LDA run on perovskite SrTiO₃ supercell of 4 formula units with 1 Ti replaced by Al and another 1 by Ta, lowest arrangement found, stress-free, space group P4/m, pseudocubic axes a ≤ b ≤ c, single domain at 0 K and fixed strain (remark: the same calculation in r2SCAN+rVV10 missed its lab check; functionals disagree over twofold along one direction; omits the quantum motion that keeps real SrTiO3 non-polar) finished: average static dielectric constant = 70.5, εs along a = 56.4, static dielectric constant along b = 56.4, εc(0) = 98.7
LDA run on Lu-doped monoclinic ZrO₂ (P21/c) with Lu on 18.8% of cation sites and charge-compensating vacancies on 4.69% of O sites, cell and ions relaxed to zero stress, single Zr₂₆Lu₆O₆₁ SQS cell (remark: the monoclinic phase is strongly distorted) finished: mean static dielectric constant at fixed strain = 19.1, smallest principal component of the clamped static dielectric tensor = 17.3, intermediate principal component of the static permittivity tensor (clamped) = 19.3, greatest principal value of the static relative permittivity tensor at zero strain change = 20.7
LDA run on m-phase ZrO₂ (P21/c) containing gadolinium at 6.25% and tantalum at 6.25% of all cations, cell and ions relaxed to zero stress, single Zr₂₈Gd₂Ta₂O₆₄ SQS cell finished: mean static dielectric constant at fixed strain = 20.0, smallest principal component of the clamped static dielectric tensor = 16.1, intermediate principal component of the static permittivity tensor (clamped) = 20.9, greatest principal value of the static relative permittivity tensor at zero strain change = 22.8
GGA-PBEsol run on TiO₂ in the rutile structure with Zn on 1 of the Ti sites and 1 O site left vacant in 16 formula units, lowest-energy config. found, zero-stress cell, s.g. Cm, ideal-rutile axes a ≤ b, monodomain, const. strain, 0 K (remark: the same calculation in r2SCAN+rVV10 missed its lab check; the cell is polar, so this may be a frozen ferroelectric's response; undoped rutile TiO2 comes out much too soft) finished: average static dielectric constant = 215, εs along a = 206, static dielectric constant along b = 206, εc(0) = 232
GGA-PBEsol run on polar Pca2₁ phase of ZrO₂ with 12.5 cat.% Lu and compensating vacancies on 3.12% of O sites, cell and ions relaxed to zero stress, single Zr₂₈Lu₄O₆₂ SQS cell finished: mean static dielectric constant at fixed strain = 29.8, clamped static relative permittivity along a (long axis) = 23.2, static relative permittivity εr along the b axis at constant strain = 28.3, εc at fixed strain (static, polar axis) = 37.9
r2SCAN+rVV10 run on Hf₀.₅Zr₀.₅O₂:Si (polar orthorhombic, Pca2_1) with Si on 3.12% of cation sites and 1.56% of O sites vacant, the vacancies uncompensated, cell and ions relaxed to zero stress, single Zr₁₆Hf₁₅SiO₆₃ SQS cell (remark: not checked against measurements) finished: mean static dielectric constant at fixed strain = 22.9, direction-averaged optical permittivity = 5.00, clamped static relative permittivity along a (long axis) = 20.2, static relative permittivity εr along the b axis at constant strain = 24.3, εc at fixed strain (static, polar axis) = 24.2
r2SCAN+rVV10 run on baddeleyite-type (P21/c) HfO₂ with Sn substituting 6.25% of the cations and uncompensated vacancies on 1.56% of the O sites, cell and ions relaxed to zero stress, single Hf₃₀Sn₂O₆₃ SQS cell (remark: not checked against measurements) finished: mean static dielectric constant at fixed strain = 18.5, direction-averaged optical permittivity = 4.69, smallest principal component of the clamped static dielectric tensor = 14.9, intermediate principal component of the static permittivity tensor (clamped) = 19.4, greatest principal value of the static relative permittivity tensor at zero strain change = 21.2
r2SCAN+rVV10 run on P42/nmc tetragonal HfO₂ containing 6.25% yttrium and 6.25% tantalum on the metal sites, epitaxially strained to the (001) plane of the polar phase at 0% biaxial strain, in its own lowest-energy orientation, single Hf₂₈Y₂Ta₂O₆₄ SQS (remark: this method missed its lab check; the tetragonal cell is distorted, and is tetragonal only on average; linear only in small fields) finished: mean static dielectric constant at fixed strain = 41.0, static ε^S33 in the film frame, with the fourfold axis in the film plane = 55.0, smallest principal component of the clamped static dielectric tensor = 19.3, intermediate principal component of the static permittivity tensor (clamped) = 43.3, greatest principal value of the static relative permittivity tensor at zero strain change = 60.4